Compound & Symmetry & Method & Result & experiment \\
\hline
Sc₃Hf₂ZrN₆ & No. 12 & r2SCAN meta-GGA & elastic stiffness C44 185 GPa; elastic stiffness C55 184 GPa; elastic stiffness C66 183 GPa; elastic stiffness C15 -10.2 GPa; elastic stiffness C25 9.9 GPa; elastic stiffness C35 0.2 GPa & - \\
NbVSn & No. 107 & r2SCAN meta-GGA & Nb-4d N(EF) per eV per Nb atom 0.54; V-3d N(EF) per eV per V atom 0.60; Sn-5s N(EF) per eV per Sn atom 0.012; Sn-5p N(EF) per eV per Sn atom 0.067 & - \\
MgSnP₂O₇ & No. 14 & r2SCAN meta-GGA & volume 13.1 Å³/atom & - \\
C₂₂H₂₂N₄NiO₄ & No. 2 & r²SCAN+rVV10 & ⟨V_Bader⟩(N) 17.8 Å^3; ⟨V_Bader⟩(H) 6.6 Å^3; ⟨V_Bader⟩(Ni) 8.8 Å^3; ⟨V_Bader⟩(C) 10.2 Å^3; ⟨V_Bader⟩(O) 13.8 Å^3 & - \\
C₁₀H₂₈Co₂N₂O₁₈ & No. 2 & r²SCAN+U+rVV10 & distance between the nearest hydrogen and oxygen atoms 0.97 Å; distance between the nearest hydrogen and carbon atoms 1.09 Å; distance between the nearest carbon and oxygen atoms 1.25 Å; distance between the nearest nitrogen and oxygen atoms 1.40 Å; distance between the nearest cobalt and oxygen atoms 2.05 Å & - \\
YPt₂In₃ & No. 191 & r2SCAN meta-GGA & width of the hyperbolic region 0.00 eV; avg. Im ε_inter for λ from 800 to 2500 nm 21 & - \\
Fe₂Rh₅Ir₅ & No. 2 & r2SCAN meta-GGA & magnetic moment 0.00 Bohr magnetons per atom & - \\
Ag₂SbSe₃ & No. 36 & r²SCAN+rVV10 & Ag-4d N(EF) per eV per Ag atom 0.31; Sb-5s N(EF) per eV per Sb atom 0.23; Sb-5p N(EF) per eV per Sb atom 0.16; Se-4p N(EF) per eV per Se atom 0.87 & - \\
BaHgPaBr6 & P-31c & r²SCAN+rVV10 & electron effective mass 36.00 m0 & - \\
Gd₂YNiPt₂Sn₃ & No. 38 & r2SCAN meta-GGA & ρλ along the worst axis 60.9 ×10⁻¹⁶ Ω m² & - \\
Fr2AgMoCl6 & Fm-3m & r²SCAN+U+rVV10 & average molybdenum spin moment with its induced spin polarisation included 3 μB & - \\
Hf₂Pd₃ & No. 12 & r2SCAN meta-GGA & reflectivity for light of wavelength 450 nm 39 %; reflectivity for light of wavelength 550 nm 37 %; reflectivity for light of wavelength 633 nm 41 %; reflectivity for light of wavelength 650 nm 41 % & - \\
C₄H₈CuN₂O₆ & No. 14 & r²SCAN+rVV10 & ΔEf -0.70 eV atom⁻¹ & - \\
Sc₆Pt₅Ga & No. 10 & r2SCAN meta-GGA & volume 17.9 Å³/atom & - \\
GdTi6Sn4 & R-3m & r2SCAN meta-GGA & magnitude of the Ti quadrupole coupling constant 18.1 MHz; frequency of the uppermost Ti NQR line 3.87 MHz & - \\
Cs₂TlAlAs₂ & No. 72 & r²SCAN+rVV10 & theoretical min. direct gap 0.80 eV; theoretical band-gap energy (incl. SOC) 0.55 eV & - \\
HgAsP & No. 2 & r²SCAN+rVV10 & elastic stiffness C24 2.4 GPa; elastic stiffness C25 -0.5 GPa; elastic stiffness C26 -9.1 GPa; elastic stiffness C34 -0.6 GPa; elastic stiffness C35 -0.9 GPa; elastic stiffness C36 14.7 GPa & - \\
La₂Ga₂Sn & No. 127 & r2SCAN meta-GGA & La-5d N(EF) per eV per La atom 0.59; La-4f N(EF) per eV per La atom 0.052; Ga-4s N(EF) per eV per Ga atom 0.014; Ga-4p N(EF) per eV per Ga atom 0.18; Sn-5s N(EF) per eV per Sn atom 0.033; Sn-5p N(EF) per eV per Sn atom 0.13 & - \\
Mn₂NiZn & No. 99 & r2SCAN meta-GGA & Mn 3d electron count per atom (filled states) 5.6; normalized first moment of the occupied Mn 3d projected density of states about EF -3.31 eV; Ni 3d electron count per atom (filled states) 9.0; normalized first moment of the occupied Ni 3d projected density of states about EF -1.92 eV; Zn 3d electron count per atom (filled states) 9.9; normalized first moment of the occupied Zn 3d projected density of states about EF -7.59 eV & - \\
TlMn₃S₆ & No. 164 & r²SCAN+rVV10 & volume 19.0 Å³/atom & - \\
La₃Si₂O₈F & No. 15 & r2SCAN meta-GGA & O 2p electron count per atom (filled states) 4.9; centre of gravity of the occupied O 2p states with respect to the top of the valence band -1.99 eV; F 2p electron count per atom (filled states) 5.6; centre of gravity of the occupied F 2p states with respect to the top of the valence band -2.99 eV & - \\
TlAgYCl₅ & No. 15 & r²SCAN+rVV10 & volume 28.0 Å³/atom & - \\
RbCeCdTe₃ & No. 63 & r²SCAN+rVV10 & main component Vzz of the EFG tensor at Rb 0.54 ×10²¹ V/m²; EFG asymmetry parameter η at the Rb site 0.04; magnitude of the Rb quadrupole coupling constant 1.73 MHz; frequency of the uppermost Rb NQR line 0.865 MHz; main component Vzz of the EFG tensor at Cd -5.51 ×10²¹ V/m²; EFG asymmetry parameter η at the Cd site 0.29 & - \\
ZrNb5 & Cmmm & r2SCAN meta-GGA & volume 18.8 Å³/atom & - \\
HfFeC & No. 189 & r2SCAN meta-GGA & interband contribution to ε2 at 3 eV 16; interband contribution to ε2 at 5 eV 11 & - \\
Ca₆IrSb₂ & No. 189 & r²SCAN+rVV10 & DOS(EF) (with SOC) 0.32 per eV per atom & - \\
La3Ni4P4O2 & I4/mmm & r2SCAN meta-GGA & distance between the nearest nickel and phosphorus atoms 2.24 Å; distance between the nearest lanthanum and oxygen atoms 2.35 Å; distance between the nearest lanthanum and phosphorus atoms 3.17 Å & - \\
SrP₅ & No. 11 & r2SCAN meta-GGA & ρλ along the worst axis 127 ×10⁻¹⁶ Ω m² & - \\
CoInSn & No. 70 & r2SCAN meta-GGA & elastic stiffness C11 133 GPa; elastic stiffness C12 40.5 GPa; elastic stiffness C13 35.5 GPa; elastic stiffness C22 124 GPa; elastic stiffness C23 39.9 GPa; elastic stiffness C33 168 GPa & - \\
indium sulfide & No. 44 & HSE06 hybrid DFT & theoretical Eg 1.83 eV & In2S3 (β, I41/amd): band gap = 2.1 eV (indirect) \\
MgSi2B12 & Pnma & r2SCAN meta-GGA & shear modulus μ 150 GPa; modulus of elasticity 348 GPa; ν 0.16; crystallographic density Dx 2.48 g/cm3; bulk modulus 172 GPa; elastic anisotropy index Aᵁ 0.18 & - \\
YCd₃ & No. 63 & r2SCAN meta-GGA & Cd–Cd nearest-neighbor distance 2.99 Å; distance between the nearest yttrium and cadmium atoms 3.18 Å & - \\